Calculations on the reaction Ru(cymene)(tmm)* → Ru(cyclo[C(CH(CH3)2)CHCHC(CH2)CHCH])(tmm)* + H* on Ru(0001) precovered with 1.9 tmm per nm² (1.59 nm² cell, cymene: p-cymene, tmm: trimethylenemethane) with harmonic transition-state theory on RPBE//rev-vdW-DF2 (remark: the barrier may be too high, as the path starts above the reactants' lowest state; any barrier to entering the layer is left out; may be too fast, as any rise to the separated fragments isn't counted) yield a log₁₀ of the reaction probability per gas-surface collision at 300 °C, without blocking by the layer of -35.3.

Calculations on (CH3)2NNH2* → N(CH3)2* + NH2* on CH2CHCHCH2-precovered Mo(110) (1.8 CH2CHCHCH2/nm²) (slab area 1.12 × 10⁻¹⁴ cm² per cell) with harmonic transition-state theory on rev-vdW-DF2 (remark: this method missed its lab check on clean surfaces' barriers; the layer has a lower arrangement that the search missed; any barrier to entering the layer is left out; may be too fast, as any rise to the separated fragments isn't counted) yield a log₁₀ of the reaction probability per gas-surface collision at 300 °C, without blocking by the layer of 0.0.